When an Al atom (bonded to 4 O at 1.79 to 1.82 Å; 2.7 Å into the amorphous Al2O3 from the electrode's outer plane) in a stack of TiN(001)–amorphous Al2O3–TiN(001) junction is calculated with PBEsol ΔSCF on r2SCAN geometries (remark: atoms' shifts narrowly missed their lab check; one small model of the interface; the stack has a lower, rebuilt form; the oxide's binding energies are probably too high), the Al 2p BE (vs. EF, calibrated to one measured line) is 75.89 eV.
When an Al atom (bonded to 7 Ti at 2.80 to 3.05 Å and 1 Hf at 3.36 Å; in the electrode's outer plane) in a stack of monoclinic HfO2(001) slab confined between the (001) faces of two Ti3AlC electrodes is calculated with PBEsol ΔSCF on r2SCAN geometries (remark: atoms' shifts narrowly missed their lab check; one small model of the interface; the stack's own moments are left out), the Al 2p BE (vs. EF, calibrated to one measured line) is 72.58 eV.